{"compound": "cubic aluminium arsenide", "system": "Ni in an interstitial position (Ni_i)", "method": "r2SCAN with HSE06 band edges", "remark": "a lower state may be missing", "zero phonon line (electron capture at charge +1) [eV]": 1.48, "relaxation energy (electron capture at charge +1) [eV]": 0.19, "mean phonon energy (electron capture at charge +1) [meV]": 41, "lower bound on the Huang Rhys factor (electron capture at charge +1)": 4.6, "classical barrier to nonradiative capture (electron capture at charge +1) [eV]": 2.23, "emission width at 300 K (electron capture at charge +1) [eV]": 0.25}
{"compound": "an adatom of O on free-standing monolayer SnS (puckered)", "method": "dielectric-dependent range-separated hybrid r2SCAN", "remark": "a charge is only barely stable", "most stable charge with Fermi level in mid gap [e]": 0.00, "highest stable charge [e]": 2, "lowest stable charge [e]": -2}
{"compound": "reaction RuH2Cl(g) + e⁻ → RuH2⁻(g) + Cl(g)", "method": "B2GP-PLYP-D3(BJ)//ωB97X-D3(BJ)", "remark": "not checked against measurements; a species has a lower, rearranged form", "thermochemical threshold energy at 0 K [eV]": 2.43}
{"compound": "AlH3(N(CH3)3) adsorbate on the Al-terminated (110) surface of Al3Ti", "method": "r2SCAN+rVV10//rev-vdW-DF2", "remark": "the same calculation in rev-vdW-DF2 missed its lab check on binding energies", "harmonic free energy of adsorption at 10 Pa (200 °C) [eV]": -0.33, "harmonic free energy of adsorption at 10 Pa (300 °C) [eV]": -0.05, "harmonic free energy of adsorption at 10 Pa (400 °C) [eV]": 0.22}